Computed values

According to r2SCAN+rVV10, SmBr<sub>3</sub> (Cmcm, No. 63) has a one-dimensional rms displacement of Sm atoms at 298 K of 0.110 Å and a one-dimensional rms displacement of Br atoms at 298 K of 0.119 Å.
According to r2SCAN meta-GGA, Sr<sub>2</sub>TiO<sub>3</sub>F<sub>2</sub> (P4/nmm, No. 129) has a one-dimensional rms displacement of Sr atoms at 298 K of 0.088 Å, a one-dimensional rms displacement of Ti atoms at 298 K of 0.071 Å, a one-dimensional rms displacement of O atoms at 298 K of 0.099 Å and a one-dimensional rms displacement of F atoms at 298 K of 0.115 Å.
According to r2SCAN meta-GGA, CaB2O4 (Pbcn) has a one-dimensional rms displacement of Ca atoms at 298 K of 0.088 Å, a one-dimensional rms displacement of B atoms at 298 K of 0.086 Å and a one-dimensional rms displacement of O atoms at 298 K of 0.103 Å.
According to r2SCAN+rVV10, InAlS<sub>2</sub> (C2/m, No. 12) has a one-dimensional rms displacement of In atoms at 298 K of 0.143 Å, a one-dimensional rms displacement of Al atoms at 298 K of 0.106 Å and a one-dimensional rms displacement of S atoms at 298 K of 0.112 Å.
According to r2SCAN+U, CaMn(SeO<sub>4</sub>)<sub>2</sub> (I-4m2, No. 119) has a one-dimensional rms displacement of Ca atoms at 298 K of 0.088 Å, a one-dimensional rms displacement of Mn atoms at 298 K of 0.111 Å, a one-dimensional rms displacement of Se atoms at 298 K of 0.082 Å and a one-dimensional rms displacement of O atoms at 298 K of 0.120 Å.
At the r2SCAN meta-GGA level, Ag<sub>2</sub>MgGeS<sub>4</sub> (I-4, No. 82) shows a one-dimensional rms displacement of Ag atoms at 298 K of 0.180 Å, a one-dimensional rms displacement of Mg atoms at 298 K of 0.127 Å, a one-dimensional rms displacement of Ge atoms at 298 K of 0.103 Å and a one-dimensional rms displacement of S atoms at 298 K of 0.124 Å.
At the r2SCAN meta-GGA level, PtGaCrO<sub>6</sub> (P4<sub>2</sub>nm, No. 102) shows a one-dimensional rms displacement of Pt atoms at 298 K of 0.045 Å, a one-dimensional rms displacement of Ga atoms at 298 K of 0.060 Å, a one-dimensional rms displacement of Cr atoms at 298 K of 0.054 Å and a one-dimensional rms displacement of O atoms at 298 K of 0.067 Å.
At the r2SCAN meta-GGA level, KSrBe<sub>2</sub>(BO<sub>3</sub>)<sub>2</sub>F (P6<sub>3</sub>/m, No. 176) shows a one-dimensional rms displacement of K atoms at 298 K of 0.110 Å, a one-dimensional rms displacement of Sr atoms at 298 K of 0.094 Å, a one-dimensional rms displacement of Be atoms at 298 K of 0.083 Å, a one-dimensional rms displacement of B atoms at 298 K of 0.078 Å, a one-dimensional rms displacement of O atoms at 298 K of 0.099 Å and a one-dimensional rms displacement of F atoms at 298 K of 0.121 Å.
According to r2SCAN meta-GGA, rocksalt ScS has a one-dimensional rms displacement of Sc atoms at 298 K of 0.091 Å and a one-dimensional rms displacement of S atoms at 298 K of 0.075 Å.
At the r2SCAN meta-GGA level, BeSiP<sub>2</sub> (I-42d, No. 122) shows a one-dimensional rms displacement of Be atoms at 298 K of 0.085 Å, a one-dimensional rms displacement of Si atoms at 298 K of 0.071 Å and a one-dimensional rms displacement of P atoms at 298 K of 0.071 Å.
According to r2SCAN meta-GGA, LaMg<sub>2</sub>Pd (Cmcm, No. 63) has a one-dimensional rms displacement of La atoms at 298 K of 0.106 Å, a one-dimensional rms displacement of Mg atoms at 298 K of 0.107 Å and a one-dimensional rms displacement of Pd atoms at 298 K of 0.107 Å.
At the r2SCAN+rVV10 level, CrSbSe<sub>3</sub> (Pnma, No. 62) shows a one-dimensional rms displacement of Cr atoms at 298 K of 0.089 Å, a one-dimensional rms displacement of Sb atoms at 298 K of 0.127 Å and a one-dimensional rms displacement of Se atoms at 298 K of 0.099 Å.
At the r2SCAN meta-GGA level, YAuAl (Pnma, No. 62) shows a one-dimensional rms displacement of Y atoms at 298 K of 0.084 Å, a one-dimensional rms displacement of Au atoms at 298 K of 0.082 Å and a one-dimensional rms displacement of Al atoms at 298 K of 0.090 Å.
According to r2SCAN meta-GGA, Na<sub>3</sub>Fe<sub>2</sub>S<sub>4</sub> (Pnma, No. 62) has a one-dimensional rms displacement of Na atoms at 298 K of 0.158 Å, a one-dimensional rms displacement of Fe atoms at 298 K of 0.107 Å and a one-dimensional rms displacement of S atoms at 298 K of 0.122 Å.
According to r2SCAN meta-GGA, FeB-type YNi (Pnma) has a one-dimensional rms displacement of Y atoms at 298 K of 0.100 Å and a one-dimensional rms displacement of Ni atoms at 298 K of 0.110 Å.
At the r2SCAN+rVV10 level, stibioclaudetite (SbAsO<sub>3</sub>) (P2<sub>1</sub>/c, No. 14) shows a one-dimensional rms displacement of Sb atoms at 298 K of 0.107 Å, a one-dimensional rms displacement of As atoms at 298 K of 0.105 Å and a one-dimensional rms displacement of O atoms at 298 K of 0.129 Å.
At the r2SCAN+rVV10 level, Na<sub>2</sub>LiY<sub>3</sub>Se<sub>6</sub> (C2/m, No. 12) shows a one-dimensional rms displacement of Na atoms at 298 K of 0.129 Å, a one-dimensional rms displacement of Li atoms at 298 K of 0.242 Å, a one-dimensional rms displacement of Y atoms at 298 K of 0.093 Å and a one-dimensional rms displacement of Se atoms at 298 K of 0.094 Å.
According to r2SCAN+U, Sr2MnGaO5 (Ima2) has a one-dimensional rms displacement of Sr atoms at 298 K of 0.079 Å, a one-dimensional rms displacement of Mn atoms at 298 K of 0.077 Å, a one-dimensional rms displacement of Ga atoms at 298 K of 0.071 Å and a one-dimensional rms displacement of O atoms at 298 K of 0.088 Å.
According to r2SCAN meta-GGA, defect spinel Zn<sub>2</sub>Ti<sub>3</sub>O<sub>8</sub> has a one-dimensional rms displacement of Zn atoms at 298 K of 0.077 Å, a one-dimensional rms displacement of Ti atoms at 298 K of 0.073 Å and a one-dimensional rms displacement of O atoms at 298 K of 0.078 Å.
At the r2SCAN meta-GGA level, Ga(SO<sub>4</sub>)F (C2/c, No. 15) shows a one-dimensional rms displacement of Ga atoms at 298 K of 0.072 Å, a one-dimensional rms displacement of S atoms at 298 K of 0.069 Å, a one-dimensional rms displacement of O atoms at 298 K of 0.100 Å and a one-dimensional rms displacement of F atoms at 298 K of 0.099 Å.
At the r2SCAN meta-GGA level, CaAl<sub>4</sub>O<sub>7</sub> (C2/c, No. 15) shows a one-dimensional rms displacement of Ca atoms at 298 K of 0.079 Å, a one-dimensional rms displacement of Al atoms at 298 K of 0.067 Å and a one-dimensional rms displacement of O atoms at 298 K of 0.082 Å.
According to r2SCAN+rVV10, Ba<sub>3</sub>AlS<sub>4</sub>Br (Pnma, No. 62) has a one-dimensional rms displacement of Ba atoms at 298 K of 0.109 Å, a one-dimensional rms displacement of Al atoms at 298 K of 0.092 Å, a one-dimensional rms displacement of S atoms at 298 K of 0.117 Å and a one-dimensional rms displacement of Br atoms at 298 K of 0.119 Å.
At the r2SCAN meta-GGA level, SrCrTeO<sub>6</sub> (P-31c, No. 163) shows a one-dimensional rms displacement of Sr atoms at 298 K of 0.091 Å, a one-dimensional rms displacement of Cr atoms at 298 K of 0.075 Å, a one-dimensional rms displacement of Te atoms at 298 K of 0.070 Å and a one-dimensional rms displacement of O atoms at 298 K of 0.092 Å.
At the r2SCAN+U level, K2NiO2 (I4/mmm) shows a one-dimensional rms displacement of K atoms at 298 K of 0.130 Å, a one-dimensional rms displacement of Ni atoms at 298 K of 0.120 Å and a one-dimensional rms displacement of O atoms at 298 K of 0.134 Å.